transition-state theory on optB88-vdW//r2SCAN+rVV10 run on a-TiO₂ (4.1 OH/nm²), reaction O-[C3H9Si]* + Hf(NMe2)4 → O-Hf(NMe2)3* + [C3H9Si]NMe2 (Hf(NMe2)4 = tetrakis(dimethylamido)hafnium) at a full inhibitor layer of (dimethylamino)trimethylsilane (bound by SiMe3(NMe2) + H* → SiC3H9* + C2H7N; 3.4 per nm²), less one molecule per cell,, supercell area 1.46 nm², p_gas = 10 Pa (remark: not checked against measurements; an unconfirmed saddle; one patch of a glass that a learned potential made; with estimated vibrations) finished: log10 of the rate constant of the reaction from the adsorbed state in s⁻¹ (250 °C) = -10.2
r2SCAN on HSE06 geometries run on quartz-type GeO₂, nitrogen on the oxygen site, charge 0, spin 1/2, about C1 symmetry, nucleus: Ge with 3 O at 1.74 to 1.75 Å and 1 N at 1.82 Å, 1.82 Å from the atom with the most spin, mean of 2 alike finished: quadrupole coupling eQVzz/h of ⁷³Ge = 17.6 MHz, net spin on the atom (in its Voronoi cell) = -0.001 electrons
BEEF-vdW on rescaled rev-vdW-DF2 geometries run on Mn in place of one Mo atom 2.3 Å below the stepped Mo(321) surface (remark: the same calculation in rev-vdW-DF2 missed its lab check on pure metals; reference state: its moment differs between functionals, so its structure may too) finished: segregation energy (from the like site 4.0 Å deep, negative if this site is favored) = -0.03 eV
rev-vdW-DF2 run on Al_4/Gr, unreacted with the surface (remark: the same calculation in r2SCAN+rVV10 missed its lab check) finished: energy of the heaped or upright form less the flat-lying form = 0.12 eV
r2SCAN on HSE06 geometries run on 4H-SiC, carbon vacancy neighboring fluorine on the carbon site, 4H polytype, charge +2, spin 1/2, on the quasi-cubic site of C and the quasi-cubic site of C, about C1 symmetry, nucleus: C with 4 Si at 1.86 to 1.90 Å, 4.85 Å from the atom with the most spin finished: net spin on the atom (in its Voronoi cell) = 0.051 electrons
ωB97M-V//ωB97X-D3(BJ) run on gaseous CHCl=CHCl, name: (Z)-1,2-dichloroethylene finished: Cl 3p share of the extra electron's orbital in the much stretched anion = 44 %, C 2p share of the extra electron's orbital in the much stretched anion = 41 %, C 2s share of the extra electron's orbital in the much stretched anion = 8 %, root-mean-square radius of the extra electron's orbital in the much stretched anion = 2.1 Å
r2SCAN+rVV10 run on H-terminated Si(110) (apart from the reaction site), gain peak (mostly the Ge-H stretch of GeH bonded to Ge and two Si) in the infrared difference spectrum (after less before, reacting groups only, field normal to the surface, 20 cm-1 line width) of the step Si2H6(g) → Si2H5* + H* (at two bonded surface atoms (bare Ge and bare Ge)), supercell cross-section 1.3 nm² (remark: not checked against measurements; this method's intensities are noisy on Si and Ge, and weak ones by twofold or more; the product may have lower forms) finished: infrared intensity gained (per cell, as that of one line of the same height) = 11 km/mol
rev-vdW-DF2 run on CH₂CNC* → CH₂C* + CN* on Co(0001) finished: N-C distance in the transition state (breaking bond) = 1.78 Å, magnitude of the transition state's imaginary frequency (rigid slab) = 400 cm-1, net Bader charge on the adsorbate in the transition state = -1.02 e, zero-point correction to the forward barrier = -0.05 eV
r2SCAN-D4//ωB97X-D3(BJ) run on dissociative electron ionisation of an isolated RuH(CO)₂ molecule into Ru(CO)₂⁺, atomic hydrogen and 2 outgoing electrons (remark: not checked against measurements) finished: thermochemical threshold energy at 0 K = 10.26 eV
optB88-vdW on rev-vdW-DF2 geometries run on bare W(110), ordered monolayer of the phosphonic acid C6H7O3P (R-PO(OH)2 → RPO3* + H2, R = phenyl), 4.04 molecules per nm², 2 per cell (remark: not checked against measurements) finished: reaction energy per molecule (from the uncoated surface and the gas, negative if favourable) = -4.00 eV
PBEsol on HSE06 geometries run on pseudomorphic Al0.25Ga0.75As on GaAs(001), model's 48 Ga atoms bonded to four As in the GaAs in a stack (remark: atoms' shifts narrowly missed their lab check; one small model of the interface; the alloy is an ordered stand-in) finished: mean initial-state Ga 2p binding-energy shift (relative to the mean line inside the GaAs) = 0.00 eV, lowest initial-state Ga 2p binding-energy shift (relative to the mean line inside the GaAs) = 0.00 eV, highest initial-state Ga 2p binding-energy shift (relative to the mean line inside the GaAs) = 0.01 eV
HSE06 on r2SCAN+rVV10 geometries run on antipolar orthorhombic (Pbca) Hf0.5Zr0.5O2 with Ca on 3.12% of the cation sites and compensating vacancies on 1.56% of the O sites, clamped to the polar phase's (001) plane at 0% biaxial strain, in its own lowest orientation, one quasi-random Zr16Hf15CaO63 cell (remark: not checked against measurements) finished: highest filled level relative to the polar Pca21 film's (aligned at the anions) = -0.11 eV, lowest empty level relative to the polar Pca21 film's (aligned at the anions) = 0.21 eV